Computed values

CdGa4Sb4S (R3m) (+1.6% uniaxial strain along [11-20]) was studied in PBEsol, where its strain-induced change in total energy equals 1.504 meV atom⁻¹ and its tension-positive uniaxial stress equals 1.173 GPa.
Within Stillinger-Weber (force field), Zn3Hg2STe4 (#160) (remark: without LO-TO splitting) is found to have an ω_max(Γ) of 390 1/cm.
Al3AgMn2 (#123) was studied in PBEsol, where its enthalpy of formation equals -0.21 eV/atom.
SnIn2Au6Sb (#187) was studied in PBEsol, where its mean density of states in a window of roughly ±0.2 eV centred on EF equals 0.461 states/eV per atom.
Within GLLB-SC, Ga4InP2As3 (#44) is found to have a CBM effective mass of 0.07 m_e.
Within PBEsol+DMFT, SnAlNb6 (#200) is found to have a maximum dynamically screened moment of a d shell in the paramagnetic state of 0.165 Bohr magnetons, a largest equal-time local magnetic moment of any d shell of 1.744 Bohr magnetons and a m*/m_band of 1.137.
Al3In2AsP4 (#160) was studied in PET-MAD-S 1.6 (machine-learned potential), where its lowest Γ-point phonon frequency excluding acoustic modes (imaginary reported as negative) equals 40.00 1/cm.
Within LDA, NiOsSc2 (#123) is found to have an enthalpy of formation of -0.53 eV/atom.